Simulation summary

Ca2YSe3 (P-3m1) was studied in HSE, where its incompressibility equals 61 GPa.

Ni$_{4}$PtRh$_{5}$ (P3m1, No. 156) (uniaxially strained by -3.6% along [0001]) was studied in HSE (remark: doubtful: the cells may be in different spin or electronic states, so their differences needn't come from the stated change), where its density of states N(E) averaged over approximately E$_{F}$ ± 0.2 eV equals 0.396 states/eV per atom, its spin polarization around the Fermi energy equals -21.90 %, its largest local spin magnetic moment μ$_{spin}$ equals 1.459 Bohr magnetons, its elastic strain energy equals 5.732 meV atom⁻¹ and its uniaxial tensile stress (negative in compression) equals -9.716 GPa.

Ga$_{5}$InZn$_{2}$Sr$_{2}$ (C2, No. 5) was studied in GGA-PBEsol, where its density of states N(E) averaged over approximately E$_{F}$ ± 0.2 eV equals 0.347 states/eV per atom.

GaAl5P4Sb2 (Cm) (on the lattice of GaAl5P4As2) was studied in HSE06@PBE, where its calculated band gap equals 1.2 eV.